First-principles data

| Crystal | Case | Method | Remark | Result |
|---|---|---|---|---|
| polar orthorhombic (Pca21) ZrO2 with La on 6.25% of the cation sites and Mo on 3.12% of the cation sites | stress-free, one quasi-random Zr29La2MoO64 cell | DFT-r2SCAN | not checked against measurements | mean high-frequency relative permittivity 5.06 |
| tetragonal HfO2:Si (P42/nmc, Si at 6.25% of cations) | film constrained in plane to the (001) net of the polar phase, biaxially strained by +1%, own lowest-energy orientation, alloy modeled by one Hf30Si2O64 SQS | r2SCAN+rVV10 | the tetragonal cell is distorted, and is tetragonal only on average | mean Z* of Si 3.91 e; mean Z* of Hf 5.14 e; mean Z* of O -2.53 e |